Calculated properties

At the WC level, the (101) surface of Pd5Cu4 (I4/mmm) (13.4 Å film) shows a computed band gap of 0.0 eV.

At the PET-MAD-S 1.6+D3(BJ) (machine-learned potential) level, ZrHf4S10 (C2/m, no. 12) shows an atomic volume of 22 Å³ per atom.